Within r2SCAN+rVV10, the reaction O-H* + Mo(NtBu)2(NMe2)2 → O-Mo(NtBu)(NHtBu)(NMe2)2* (Mo(NtBu)2(NMe2)2 = bis(tert-butylimido)bis(dimethylamido)molybdenum) on amorphous HfO2 with 6.7 OH/nm² (2.39 nm² cell) (remark: not checked against measurements; one patch of a glass that a learned potential made) is found to have a reaction energy (from the separated reactants to the adsorbed products) of -2.09 eV.
Within transition-state theory on optB88-vdW//r2SCAN+rVV10, the reaction Mo(CO)6 → Mo(CO)5* + CO at a full inhibitor layer of trimethoxy(phenyl)silane (bound by SiPh(OMe)3 + H* → SiC8H11O2* + CH4O; 1.8 per nm²), less one molecule per cell, on amorphous Al2O3 with 7.2 OH/nm² (1.11 nm² cell, gas at 10 Pa) (remark: not checked against measurements; one patch of a glass that a learned potential made; the slab has a lower form; with estimated vibrations) is found to have a Arrhenius activation energy of the reaction from the adsorbed state (250 °C) of 1.23 eV, a log10 of the rate constant of the reaction from the adsorbed state in s⁻¹ (250 °C) of 1.3, a log10 of the reverse rate constant in s⁻¹ (250 °C) of 7.9 and a log10 of the reaction probability per collision (250 °C) of -6.9.
Within transition-state theory on r2SCAN+rVV10, the reaction AlEt3 → C6H14Al* + H* (by C-H scission; AlEt3 = triethylaluminium) at a full inhibitor layer of butanethiol (bound by BuSH → C4H9S* + ½ H2; 6.1 per nm²) on bare W(110) surface (1.48 nm² cell, gas at 10 Pa) (remark: not checked against measurements; from a constrained structure, not a true saddle; the final products' energy is unknown; with estimated vibrations) is found to have a log10 of the net rate per site in s⁻¹, ignoring competing reactions (150 °C) of -40.0, a log10 of the net rate per site in s⁻¹, ignoring competing reactions (250 °C) of -33.0 and a log10 of the net rate per site in s⁻¹, ignoring competing reactions (350 °C) of -28.2.
Within transition-state theory on rev-vdW-DF2//r2SCAN+rVV10, the reaction MoCl5 → MoCl4* + Cl* at a full inhibitor layer of butylphosphonic acid (bound by BuPO3H2 → PC4H10O3* + ½ H2; 5.2 per nm²), less one molecule per cell, on bare TaN(100), cubic phase, distorted (1.54 nm² cell, gas at 10 Pa) (remark: not checked against measurements; each molecule is taken to wait as the bound ion; from a constrained structure, not a true saddle; the ideal slab's distortion is peculiar to this cell; the reference layer relaxed to a lower form; the top may be a constrained point on the way into the layer; with estimated vibrations) is found to have a log10 of the reverse rate constant in s⁻¹ (400 °C) of 3.9.